Computed values

ScCuSTe in Pmm2 / DFT (PBEsol) / VRH shear modulus G: 37.43 GPa / Young's modulus (Voigt–Reuss–Hill average): 92.81 GPa / Poisson's ratio from the Hill-averaged bulk and shear moduli: 0.240 / isotropic aggregate V$_{P}$: 4.505 km s⁻¹ / speed of sound (shear waves, polycrystal): 2.635 km s⁻¹ / θ$_{D}$ from elastic constants: 317.1 K
SrBaRu$_{2}$O$_{6}$ in #225 / PET-OMat-S (machine-learned potential) / VRH shear modulus G: 67.23 GPa / Young's modulus (Voigt–Reuss–Hill average): 175.9 GPa / elastic stiffness c11: 238.6 GPa / elastic stiffness c12: 110.0 GPa / elastic stiffness c44: 69.24 GPa / Poisson's ratio from the Hill-averaged bulk and shear moduli: 0.308